Calculated properties

RbLi4La (P6/mmm), -2% uniaxial strain along [0001] by r2SCAN+rVV10 -> density of states within about 0.2 eV of the Fermi level 0.805 states/eV per atom, energy relative to the unstrained cell 0.527 meV/atom, uniaxial stress, positive in tension -0.248 GPa